First-principles data

When CHOH on (211)-oriented iridium with a preadsorbed MeCp density of 1.6 × 10¹⁴ cm⁻² (simulation cell of 1.82 nm² in the surface plane) is calculated with rev-vdW-DF2, the net Bader charge on the adsorbate is -0.17 e, the work function change on adsorption is 0.05 eV and the highest harmonic wavenumber of the adsorbate is 3341 cm-1.
When HCO adsorbed on Rh(111) precovered with 9.9 F per nm² (1.01 nm² cell) is calculated with rev-vdW-DF2, the net Bader charge on the adsorbate is 0.06 e, the work function change on adsorption is -0.40 eV and the highest harmonic wavenumber of the adsorbate is 2903 cm-1.
When NH3 adsorbed on Ru(0001) precovered with 5.9 Cl per nm² (1.02 nm² cell) is calculated with rev-vdW-DF2, the net Bader charge on the adsorbate is 0.17 e, the work function change on adsorption is -0.46 eV and the highest harmonic wavenumber of the adsorbate is 3400 cm-1.
We ran rev-vdW-DF2 on CH3C(CH2)CH3 adsorbed on Mo(110) already carrying 23.2 B adatoms per square nanometre (simulation cell of 1.12 nm² in the surface plane) and found that its net Bader charge on the adsorbate is -0.75 e, its work function change on adsorption is -0.53 eV and its highest harmonic wavenumber of the adsorbate is 3009 cm-1.
We ran rev-vdW-DF2 on adsorbed Cl on Cl-precovered (6.3 nm⁻²) Si-terminated PtSi(011) (cell axes ordered b < a < c) (simulation cell of 1.58 nm² in the surface plane) (remark: the layer rearranges into a higher form than its reference, and a lower one may exist) and found that its net Bader charge on the adsorbate is -0.70 e, its work function change on adsorption is -0.02 eV and its highest harmonic wavenumber of the adsorbate is 339 cm-1.
We ran rev-vdW-DF2 on the Rh(PF3) adsorbate on the RhAl(110) slab with mixed Al–Rh termination and a pre-existing adlayer of 4.0 Al(CH3) units per nm² (simulation cell of 1.01 nm² in the surface plane) and found that its net Bader charge on the adsorbate is -1.91 e, its work function change on adsorption is 0.74 eV and its highest harmonic wavenumber of the adsorbate is 809 cm-1.